Simulation summary

Within GGA-PBEsol, NaLi₂F₃ (I4/mmm, #139) is found to have a volume of 11 Å³ per atom.

Within GGA-PBEsol, ordered Sc₂Hf₀.₅Zr₀.₅In (I4/mmm, #139) is found to have a density of states within about 0.4 eV of the Fermi level of 0.967 states/eV per atom, a shear modulus (Hill average) of 43.27 GPa, a Young's modulus (Hill average) of 109.7 GPa, a highest zone-centre vibration of the computed cell of 235.9 cm⁻¹, an energy of mixing from Sc2ZrIn and Sc2HfIn in the P4/mmm structure of 0.096 meV/atom and a Poisson's ratio (Hill average) of 0.268.

Within r2SCAN meta-GGA, K₂HfCl₄Br₂ (I4/m, #87) (keeping the Rb₂HfCl₄Br₂ lattice) (remark: without LO-TO splitting) is found to have a top optical phonon of 309 cm⁻¹.

Within optB88-vdW, Lu₂OSeF₂ (R3̄m, #166) (biaxial ε∥ = +2%, (112̄0) plane) is found to have a theoretical smallest direct gap of 2.566 eV.

AlB₄N₅ (Imm2, #44) (biaxial ε∥ = -1%, (001) plane) was studied in r2SCAN meta-GGA, where its longest distance from B to its first shell of neighbours equals 1.618 Å and its strain normal to the (001) plane equals 0.617 %.

B19 TiPd (under +1.12% shear between [001] and [100]) was studied in HSE06 hybrid DFT (remark: without LO-TO splitting), where its top optical phonon equals 246 cm⁻¹.

wurtzite-kesterite silver zinc tin sulfide was studied in HSE06 hybrid DFT, where its lattice constant a equals 6.628 Å, its lattice constant b equals 6.881 Å, its lattice constant c equals 10.53 Å, its density equals 4.693 g/cm³, its mean distance to the nearest neighbour equals 2.412 Å and its β of the conventional cell equals 128.9 °. As measured, Ag2ZnSnS4 (pirquitasite, I-4) has a density of 4.822 g/cm³ (calculated from X-ray cell, X-ray diffraction).

Within r2SCAN meta-GGA, NiCoO₂ (R3̄m, #166) (biaxial ε∥ = +1.2%, (0001) plane) is found to have a lattice constant a of 2.824 Å, a lattice constant c of 16.66 Å, a density of 6.480 g/cm³, a mean distance to the nearest neighbour of 1.830 Å, a shortest distance from O to its first shell of neighbours of 1.807 Å and a longest distance from O to its first shell of neighbours of 1.896 Å.

Within GGA-PBEsol, SrAu2Cd (R-3m) (on the lattice of SrAu2In) is found to have a resistivity from phonons at 300 K (in the basal plane) of 8.689 μΩ cm, a resistivity from phonons at 300 K (along c) of 30.58 μΩ cm, an electron-phonon coupling constant λ of 0.370 and an electrons' mean free path at 300 K of 12.19 nm.

CoRh₂Ni (I4̄m2, #119) was studied in GGA-PBEsol, where its lowest optical phonon at the zone centre (negative if imaginary) equals 177.1 cm⁻¹.

Within DD-RSH-CAM, Ca₃Al₂Te₆ (R3, #146) (biaxial ε∥ = -2%, (0001) plane) is found to have a theoretical band gap of 2.0 eV.

Within r2SCAN meta-GGA, ScNbW₄ (F4̄3m, #216) is found to have a theoretical band gap of 0.0 eV.

Within HSE06 hybrid DFT, AlGaTe3 (Cc) is found to have a volume of 32 Å³ per atom.

ordered GaAs₀.₄Sb₀.₆ (Imm2, #44) was studied in HSE06 hybrid DFT, where its theoretical smallest direct gap equals 0.668 eV.

Within HSE06 hybrid DFT, Ta₂Nb₂Ru (I4/mmm, #139) is found to have a density of states within about 0.4 eV of the Fermi level of 0.480 states/eV per atom.

lutetium tantalate (I4₁/a, #88) was studied in GGA-PBEsol, where its highest zone-centre vibration of the computed cell equals 797.4 cm⁻¹.